Formula & Space group & System & Method & Remark & Calculated widest gap in the density of states around E_F [eV] \\
\hline
Ba4PbSn3O12 & Im-3m & Ge substituting for Sn, 1 in 6 & MVS & doubtful & 0.979 \\